Simulation summary

Task: estimate the r2SCAN meta-GGA result for Ir$_3$Y$_2$Si in R-3m, rhombohedral.
Answer: DOS at E$_F$ with SOC 0.60 per eV per atom and E$_{coh}$ (SOC) 6.33 eV atom⁻¹

Task: estimate the r2SCAN meta-GGA result for MgMn3Pt12 in P4/mmm.
Answer: abs(m$_{spin}$) on Mn (SOC) 4.05 Bohr magnetons and net spin moment μ$_S$ from a spin-orbit calculation 13.19 μB per formula unit

Task: estimate the r2SCAN meta-GGA result for TiYC$_2$ in P6$_3$/mmc, hexagonal.
Answer: 400–700 nm absorption cross section per volume of a sphere in water in the small-particle limit 14 μm²/μm³ and 700–1350 nm absorption cross section per volume of a sphere in water in the small-particle limit 9.5 μm²/μm³

Q: What does HSE06 hybrid DFT give for NaCl$_2$F$_8$ in C2/c, monoclinic?
A: The calculated band gap is 1.26 eV.